AlMe2Cl adsorbed on Si(100)-(2×1), with one NH2 and one H on each dimer, and every NH2 on the same side of the row (coverage 0.85 per nm², intact) was studied in RPA@PBEsol//r2SCAN+rVV10 (remark: not checked against measurements; counts from the monomer, though the vapour can be largely dimers), where its E_slab+ads − E_slab − E_ads,free equals -1.48 eV.
Within r2SCAN+rVV10, tBuNHNH2 adsorbed on α-cristobalite SiO2(101) with 4.9 single silanols per nm² (0.61 intact molecules per nm²) (remark: this method missed its lab check) is found to have an E_slab+ads − E_slab − E_ads,free of -1.06 eV.
Within rev-vdW-DF2//r2SCAN+rVV10, atomic F adsorbed on amorphous Al2O3 with 7.2 F per nm² (adsorbate loading of 0.90 per nm²) (remark: not checked against measurements; one small patch, and a learned potential made the glass; the surface is metastable, as it has a lower form; a bond of the surface opens) is found to have an E_slab+ads − E_slab − E_ads,free of -2.77 eV and a ΔE_ads relative to ½ F2(g) of -1.59 eV.
Ru(PF3)5 adsorbed on Ru(0001) was studied in rev-vdW-DF2 (remark: this method missed its lab check), where its chemisorption or physisorption energy (negative if bound) equals -0.51 eV and its formation energy taking Ru(s), HF(g), PH3(g) and H2(g) as the reference states equals -9.81 eV.